With HSE06, we obtain for a Ga dangling bond (backed by three N) with Ge in place of the Ga near the interface of Si3N4 on the polar faces of Al0.25Ga0.75N (0.6 Å into the Al0.25Ga0.75N from interface 1, the metal face, (0001), of Al0.25Ga0.75N against Si3N4) (remark: one site in one model) a net spin polarization N↑ − N↓ in charge state -1 of 1 Bohr magnetons, a Ge–N bond length, the shortest bond of the Ge atom, in charge state -1 of 2.041 Å, an intrinsic atomic orbital (IAO) partial charge of Ge in charge state -1 of 0.62 e and a maximum Hirshfeld spin moment on a single atom (Si), charge state -1 of 0.42 Bohr magnetons.

Calculations on In interstitial near the amorphous HfO2/amorphous In3GaZn2O8 interface (5.3 Å into the amorphous HfO2 from interface 1, bonded to 6 O at charge +3, bonded to 1 Hf + 4 O at charge +1) with HSE06 (remark: one site in one model; the defect moves or rebonds away from this site; its depth differs with its charge) yield a net spin polarization N↑ − N↓ in charge state +3 of 0.00 Bohr magnetons, an In–O bond length, the shortest bond of the In atom, in charge state +3 of 2.088 Å and an intrinsic atomic orbital (IAO) partial charge of In in charge state +3 of 1.13 e.

Calculations on near-interface N_O plus H in an a-HfO2/a-In2O3 stack (5.5 Å into the a-In2O3 from interface 1) with HSE06 (remark: one site in one model; the passivant doesn't stay bonded at the defect) yield a net spin polarization N↑ − N↓ in charge state +4 of 0.00 Bohr magnetons.

Calculations on an N vacancy near the interface of Si3N4 on Si(111) (4.5 Å into the amorphous Si3N4 from interface 1, at a site bonded to 3 Si) with HSE06 (remark: one site in one model) yield a net spin polarization N↑ − N↓ in charge state +1 of 0.00 Bohr magnetons and a nearest Si–Si spacing across the vacancy for q = +1 of 2.39 Å.

Calculations on a Si dangling bond (backed by three N) with Sb in place of the Si near the interface of Si3N4 on the polar faces of GaN (1.0 Å into the amorphous Si3N4 from interface 2, the N face, (000-1), of GaN against Si3N4) with HSE06 (remark: one site in one model) yield a net spin polarization N↑ − N↓ in charge state -1 of 1 Bohr magnetons, a Sb–N bond length, the shortest bond of the Sb atom, in charge state -1 of 2.124 Å, an intrinsic atomic orbital (IAO) partial charge of Sb in charge state -1 of 0.87 e and a maximum Hirshfeld spin moment on a single atom (Sb), charge state -1 of 0.51 Bohr magnetons.

Calculations on gallium on the silicon site near the interface of SiO2 on polar-face GaN (SiO2/GaN interface #1 (Ga-polar, (0001)), 2.0 Å on the amorphous SiO2 side, bonded to 4 O) with HSE06 (remark: one site in one model) yield a net spin polarization N↑ − N↓ in charge state -1 of 0.00 Bohr magnetons, a Ga–O bond length, the shortest bond of the Ga atom, in charge state -1 of 1.791 Å and an intrinsic atomic orbital (IAO) partial charge of Ga in charge state -1 of 1.16 e.

With HSE06, we obtain for interstitial O near the interface of HfSiO4 on Si(001) (0.8 Å into the Si from interface 2, the lower (001) face of Si against HfSiO4, bonded to 2 Si at charge 0, bonded to 1 Hf + 1 Si at charge -2) (remark: one site in one model; the defect moves or rebonds away from this site; its depth differs with its charge) a net spin polarization N↑ − N↓ in charge state -2 of 0.00 Bohr magnetons, an O–Si bond length, the shortest bond of the O atom, in charge state -2 of 1.572 Å and an intrinsic atomic orbital (IAO) partial charge of O in charge state -2 of -0.85 e.

Calculations on Al replacing the dangling-bond Ge (backed by two Ge and one O) near GeO2 on Ge(001) (d_int = 0.8 Å (in Ge, from interface #1)) with HSE06 (remark: one site in one model; the defect moves or rebonds away from this site) yield a net spin polarization N↑ − N↓ in charge state -1 of 1 Bohr magnetons, an Al–O bond length, the shortest bond of the Al atom, in charge state -1 of 1.701 Å, an intrinsic atomic orbital (IAO) partial charge of Al in charge state -1 of 0.94 e and a maximum Hirshfeld spin moment on a single atom (Ge), charge state -1 of 0.11 Bohr magnetons.

With HSE06, we obtain for missing O atom near the interface of amorphous La2O3 with amorphous HfO2 (layer: amorphous HfO2, distance from interface 1: 0.5 Å, bonded atoms: 2 Hf + 2 La) (remark: one site in one model) a net spin polarization N↑ − N↓ in charge state 0 of 0.00 Bohr magnetons and a nearest Hf–Hf spacing across the vacancy for q = 0 of 3.34 Å.

With HSE06, we obtain for a silicon monovacancy near the interface of HfO2 with the (001) face of silicon (3.0 Å into the Si from interface 2, the lower (001) face of Si against HfO2, at a site bonded to 4 Si) (remark: one site in one model) a net spin polarization N↑ − N↓ in charge state +1 of 1 Bohr magnetons, a nearest Si–Si spacing across the vacancy for q = +1 of 2.59 Å and a maximum Hirshfeld spin moment on a single atom (Si), charge state +1 of 0.48 Bohr magnetons.

With HSE06, we obtain for Cu on Ga's site near the interface of amorphous Al2O3 on amorphous InGa3Zn2O8 (0.4 Å into the amorphous InGa3Zn2O8 from interface 1, at a site bonded to 4 O) (remark: one site in one model; its depth differs with its charge) a net spin polarization N↑ − N↓ in charge state +3 of 1 Bohr magnetons, a Cu–O bond length, the shortest bond of the Cu atom, in charge state +3 of 1.804 Å, an intrinsic atomic orbital (IAO) partial charge of Cu in charge state +3 of 1.38 e and a maximum Hirshfeld spin moment on a single atom (O), charge state +3 of 0.53 Bohr magnetons.

With HSE06, we obtain for an O vacancy near the interface of amorphous SiO2 on β-Ga2O3(-201) (3.1 Å into the amorphous SiO2 from interface 2, at a site bonded to 2 Si) (remark: one site in one model) a net spin polarization N↑ − N↓ in charge state 0 of 0.00 Bohr magnetons and a nearest Si–Si spacing across the vacancy for q = 0 of 2.39 Å.